Computed values

Calculations on Sr9In3O2 in P-3m1 with r²SCAN yield a first-step magnesium uptake by weight of starting material of 1.9 %.
Calculations on monoclinic KY3ThCoNi2C9 in Pc with r²SCAN yield a first-step magnesium uptake by weight of starting material of 43.4 %.
Calculations on α-NaFeO2-type SrHfN2 in R-3m with r²SCAN yield a first-step magnesium uptake by weight of starting material of 8.3 %.
Calculations on cubic Hf6Al2O in Fm-3m with r²SCAN yield a first-step magnesium uptake by weight of starting material of 0.9 %.
With r²SCAN, we obtain for monoclinic Zr4Zn2O in C2/m a first-step magnesium uptake by weight of starting material of 1.7 %.
With r²SCAN, we obtain for cubic Zr6Al2O in Fm-3m a first-step magnesium uptake by weight of starting material of 1.8 %.
Calculations on Gd3MgO in Pm-3m with r²SCAN yield a first-step magnesium uptake by weight of starting material of 6.3 %.
Calculations on Zr3NbO in Pm-3m with r²SCAN yield a first-step magnesium uptake by weight of starting material of 25.4 %.
Calculations on hexagonal Hf2BSb in P63/mmc with r²SCAN yield a first-step magnesium uptake by weight of starting material of 3.5 %.
With r²SCAN, we obtain for hexagonal Y3Ni2RuAl3 in P-62m a first-step magnesium uptake by weight of starting material of 1.9 %.
Calculations on trigonal TiNbNH in P3m1 with r²SCAN yield a first-step magnesium uptake by weight of starting material of 0.9 %.